* Si0.5Ge0.5(100)-(2×1), with one H on each dimer atom, reaction Si-H* + ZrCl4 → Si-ZrCl3* + HCl (ligand exchange on a hydrogen-ended surface), 1.22 nm² cell: rev-vdW-DF2//r²SCAN+rVV10 (remark: not checked against measurements; one random arrangement of the alloy) activation energy with respect to the adsorbed reactant 1.56 eV, relative energy of the transition state (zero = separated reactants) 1.11 eV, activation energy of the reverse reaction starting from the adsorbed products 0.19 eV, overall activation energy, largest rise from any state to a later one, with desorption included 1.74 eV
* a-InGaZnO4, In atom (neighbours O at 2.10, 2.17, 2.19, 2.21, 2.25 and 2.34 Å; nearest metal Ga at 2.97 Å; 4.35 Å from the defect) at an O vacancy (charge +1; the missing O was bonded to 1 Ga and 2 Zn; nearest metals Ga at 1.7 Å, Zn at 2.1 Å, Zn at 2.4 Å, Ga at 3.2 Å and Ga at 3.4 Å): HSE06 on r²SCAN geometries (remark: not checked against measurements; a learned potential made the glass; it may ionize in a larger cell; this method's Ga and In couplings were 30 to 70% too small in two measured radicals; the isotropic part lacks core polarization; this form is never the stable one in HSE06) isotropic hyperfine constant A_iso of ¹¹⁵In 55.9 MHz, principal hyperfine parameter A_ii of ¹¹⁵In (smallest in magnitude) 55.2 MHz, A_mid(¹¹⁵In) (hyperfine principal value of intermediate magnitude) 55.4 MHz, principal hyperfine parameter A_ii of ¹¹⁵In (largest in magnitude) 57.0 MHz
* OH-terminated amorphous HfO2 (6.7 OH nm⁻²), bis(ethylcyclopentadienyl)ruthenium adsorbed on a full inhibitor layer of acetic acid (bound by AcOH + OH* → C2H3O2* + H2O; 6.7 per nm²), 1.19 nm² supercell: transition-state theory on r²SCAN+rVV10 (remark: not checked against measurements; one patch of a glass that a learned potential made; with estimated vibrations) activation energy of non-dissociative desorption at 250 °C (Arrhenius) 0.64 eV, log10 of the prefactor of molecular desorption in s⁻¹ at 250 °C 18.2, 150 °C rate constant for desorption as the intact molecule, as log10(k/s⁻¹) 10.6, 250 °C rate constant for desorption as the intact molecule, as log10(k/s⁻¹) 12.1, 350 °C rate constant for desorption as the intact molecule, as log10(k/s⁻¹) 13.0
* 4H-carborundum (space group P63mc), Si-site Cr, Si_k site, net magnetic moment 2 μB when the charge is 0 and 3 μB when it is -1: DFT (r2SCAN) (remark: this method missed its lab check) (0/-1) level relative to the valence band maximum 2.20 eV, (0/-1) level's depth below the conduction band minimum 0.41 eV [measured: SiC (4H, P63mc): defect level below the conduction band 0.74 eV (for Cr, acceptor), defect level below the conduction band 0.15 eV (for Cr, acceptor)]
* ligand-exchange pathway from AlH(CH3)2 + SiH2Cl2 to AlH2(CH3) + SiHCl2CH3 in the gas phase: PW6B95-D3(BJ)//ωB97X-D3(BJ) (remark: not checked against measurements) enthalpy change of the reaction at 298 K -14.0 kJ mol⁻¹
* the gas-phase reaction Ru(cymene)(chd) → Ru(cymene) + chd, chd: 1,3-cyclohexadiene, cymene: p-cymene: a collision-limit estimate on ωB97M(2)//PBE0-D3(BJ) with Lindemann falloff (remark: not checked against measurements; far from the other functionals; the products need a change of spin) log k upper limit (base 10, k in s⁻¹) at 300 °C and 100 Pa N2 -15.9
* gas-phase reaction SiHCl3 → SiHCl2 + Cl: PBE0-D3(BJ) BDE_298 449.8 kJ mol⁻¹, reaction entropy at 298 K and 1 bar 147 J/(mol K)
* Ba/F co-substituted rutile TiO2 (1 Ti-site Ba and 2 O-site F per 8 f.u.), lowest-energy config. found, stress = 0, s.g. Imm2, ideal-rutile axes a ≤ b: r²SCAN+rVV10 (remark: not checked against measurements; the rutile cell is partly reconstructed) lattice parameter a 5.053 Å, unit-cell dimension b 5.053 Å, unit cell parameter c 2.982 Å, unit-cell volume per formula unit (V/Z) 37.19 Å^3, maximum absolute deviation of the lattice angles α, β, γ from 90° 12.4 deg
* the gas-phase dissociative electron attachment e⁻ + TiCl3(OPh) → TiCl3⁻ + OPh: ωB97M-V//ωB97X-D3(BJ) (remark: not checked against measurements) thermochemical onset at 0 K 0.86 eV
* low quartz (silicon(IV) oxide), complex of a missing O atom and Si-site C, charge +2, atom: O with 3 Si at 1.77 to 1.81 Å, 1.8 Å from the defect: r²SCAN ΔSCF (remark: such values missed their lab check; an unsure alignment) E_B(O 1s) − E_B(O 1s, perfect crystal) 3.50 eV, initial-state contribution to the O 1s core-level shift relative to the perfect crystal 3.89 eV
* an extra Cu atom in organosilicate glass (SiCOH) with two methyl groups to three Si, charge -1, Fermi level at mid-gap, mean over cells' lowest sites: HSE06 on r²SCAN geometries (remark: not checked against measurements; the glass is a bond-switching model) solution energy relative to a free Cu atom 1.13 eV
* monoclinic arsenic(III) selenide, Se-site S, 4e Wyckoff site, 2 As neighbours, mean distance 2.41 Å: DD-RSH-CAM (remark: this charge state isn't settled) r_min(S–As), charge state q = -1 2.23 Å, magnitude of the S displacement from its lattice site for defect charge -1 0.21 Å, r_min(S–As), charge state q = -2 2.19 Å, magnitude of the S displacement from its lattice site for defect charge -2 0.33 Å
* Si in place of one Rh atom 3.3 Å below the Si-terminated MnP-type RhSi(011) surface, shortest axis b, longest axis c: rev-vdW-DF2 (remark: this method missed its lab check on pure metals; a whole plane shifted sideways, so it may depend on the slab's size) Si_Rh defect formation energy with chemical potentials from solid Si and solid Rh 2.37 eV
* NiSi(010) slab with one Cu atom substituted at the Ni site 0.1 Å below its Ni/Si-terminated surface, shortest axis b, longest axis c: rev-vdW-DF2 height of the copper atom over the uppermost atoms of the pristine surface 0.06 Å, Δr(Cu) relative to the lattice site 0.15 Å, shortest d(Cu–Si) 2.35 Å, shortest d(Cu–Ni) 2.62 Å, Cu Bader charge -0.09 e, maximum host-atom displacement 0.21 Å
* charge-compensated Mg-doped tetragonal HfO2 (P42/nmc) with Mg on 3.12% of cation sites and vacancies on 1.56% of O sites, lattice-matched to the polar phase's (001) plane under -1% biaxial strain, own minimum-energy orientation, cation disorder from a single Hf31MgO63 SQS: r²SCAN+rVV10 (remark: the tetragonal cell is distorted, and is tetragonal only on average) ECN(Mg) 4.9, average bond length of Mg 2.073 Å, ECN(Hf) 6.6, average bond length of Hf 2.125 Å, ECN(O) 3.4, average bond length of O 2.127 Å
* gas-phase reaction WO2(OtBu)2 → WO2(OtBu) + OtBu: r²SCAN-D4//PBE0-D3(BJ) (remark: not checked against measurements) BDE_298 451.4 kJ mol⁻¹
* a-GaZnO (Ga:Zn = 1:2), O atom (bonded to 1 Ga and 2 Zn; 1.63 Å from the defect) at interstitial H (charge -1; as a hydroxyl; nearest metals Ga at 2.4 Å, Zn at 2.5 Å, Zn at 2.5 Å, Zn at 2.6 Å and Zn at 3.0 Å): HSE06 on r²SCAN geometries (remark: such values missed their lab check; a learned potential made the glass; it may ionize in a larger cell; metals trap two of the electrons, and in HSE06 such forms are almost never as stable as charge +1) ¹⁷O quadrupolar coupling constant C_Q 3.78 MHz
* gas-phase ion-pair formation e⁻ + MoOCl(OtBu) → MoOCl⁻ + OtBu⁺ (rearranged) + e⁻: r²SCAN-D4//ωB97X-D3(BJ) (remark: not checked against measurements; a ground state's spin is unsure) thermochemical onset at 0 K 8.84 eV
* the gas-phase reaction Sb(OEt)3 + HF → SbF(OEt)2 + EtOH: transition-state theory on PBE0-D3(BJ) (remark: not checked against measurements; the reactants first form a complex; the barrier from the reactants' complex may be much higher) common logarithm of the pseudo-unimolecular rate constant in s⁻¹ at 200 °C with the co-reactant at 100 Pa 3.9, common logarithm of the pseudo-unimolecular rate constant in s⁻¹ at 300 °C with the co-reactant at 100 Pa 3.6, common logarithm of the pseudo-unimolecular rate constant in s⁻¹ at 400 °C with the co-reactant at 100 Pa 3.4
* Cl-covered Si(110), reaction SiH2(g) + Cl* → SiH2Cl* (insertion in a surface bond) at a surface Si atom, 1.25 nm² surface cell: HSE06-D3(BJ)//r²SCAN+rVV10 (remark: not checked against measurements; a structure isn't fully relaxed; includes the strain of a crowded layer) E_ads of the unreacted molecule (negative = bound) -0.52 eV, ΔE_rxn from the separated reactants to the product -2.72 eV
* substitutional ruthenium on an titanium site in a-Ti35Al15N50, average over sites: RPBE on r²SCAN geometries (remark: not checked against measurements; a learned potential made the glass; some hops don't start from their lowest state; only 2 sites gave a value; sites were chosen for an easy hop of the host's atom) binding energy to a neighboring Ti vacancy (positive = attractive) -0.01 eV, ΔQ relative to Ti self-diffusion (ΔE_m − E_b, vacancy mechanism, E_b > 0 for attraction) 0.20 eV
* B4 zinc monoxide, O-site P, charge 0, spin 1/2, about C1 symmetry, nucleus: O with 4 Zn at 1.97 to 1.98 Å, 3.22 Å from the atom with the most spin: r²SCAN on HSE06 geometries C_Q(¹⁷O) -0.74 MHz, ∫(ρ↑ − ρ↓) dV over the atom's Voronoi cell 0.066 electrons
* the aqueous cleavage of the Sn-O bond of Sn(OH)3-OSn(OH)3 (a cluster model of SnO2) by acetic acid, 3 further explicit waters, etchant at 1 mol/L, an alternative to the lowest path found, a path on which the metal first binds the new group: r²SCAN-D4/SMD//B3LYP-D4 (remark: this method missed its lab check; the metal has fewer neighbors than in many solids, so may react far more easily than its film; the metal may hold too few waters; ωB97M-V's barriers on metals are below measured ones; forms with a further bridge, which can be much lower, were left out) largest free energy barrier at 25 °C measured from the reactants or any preceding minimum 50.7 kJ mol⁻¹
* bare W(110), reaction MoF6 → MoF5* + F* at a full inhibitor layer of pyridine (bound by pyridine → C5H4N* + ½ H2; 4.7 per nm²), less one molecule per cell,, 1.48 nm² cell, gas at 10 Pa: transition-state theory on optB88-vdW//r²SCAN+rVV10 (remark: not checked against measurements; from a constrained structure, not a true saddle; the adsorbed precursor is ionized, so this holds only at about one per cell; the inhibitors move aside, over an unknown barrier; the rate leaves out the wait in a deeper state, so may be far too fast; the top may be a constrained point on the way into the layer; with estimated vibrations) log10 of the net turnover frequency in s⁻¹ at 250 °C, neglecting competing reactions 4.2, log10 of the net turnover frequency in s⁻¹ at 400 °C, neglecting competing reactions 4.1, log10 of the net turnover frequency in s⁻¹ at 550 °C, neglecting competing reactions 4.1